Calculated properties

formula & symmetry & method & result \\
\hline
LaUO4 & R-3m & r2SCAN+U & m*$_{DOS}$ (electrons) 14 m_e; effective density of states in the conduction band at 300 K 1.3e+21 cm^-3; energy difference from the first conduction band to the next with the same spin 0.07 eV; m$_{h}$ 4.7 m_e; hole density-of-states effective mass 7.7 m_e; 300 K effective density of valence-band states N$_{V}$ 5.3e+20 cm^-3 \\
tetragonal AlBiCo$_{2}$Nb$_{2}$ & I-42d, no. 122 & r2SCAN & m*$_{DOS}$ (electrons) 1.2 m_e; effective density of states in the conduction band at 300 K 3.3e+19 cm^-3; energy separation between the two lowest conduction bands 0.00 eV; m$_{h}$ 0.98 m_e; hole density-of-states effective mass 1.7 m_e; 300 K effective density of valence-band states N$_{V}$ 5.4e+19 cm^-3 \\
orthorhombic CrI$_{2}$O$_{10}$Th & P2$_{1}$2$_{1}$2$_{1}$, no. 19 & r2SCAN & m*$_{DOS}$ (electrons) 12 m_e; effective density of states in the conduction band at 300 K 1e+21 cm^-3; energy separation between the two lowest conduction bands 0.00 eV; m$_{h}$ 8.8 m_e; hole density-of-states effective mass 9.3 m_e; 300 K effective density of valence-band states N$_{V}$ 7.1e+20 cm^-3 \\
trigonal GeSSb$_{4}$Te$_{6}$ & P-3m1, no. 164 & r2SCAN+rVV10 & m*$_{DOS}$ (electrons) 0.58 m_e; effective density of states in the conduction band at 300 K 1.1e+19 cm^-3; energy separation between the two lowest conduction bands 0.11 eV; m$_{h}$ 0.13 m_e; hole density-of-states effective mass 0.13 m_e; 300 K effective density of valence-band states N$_{V}$ 1.2e+18 cm^-3 \\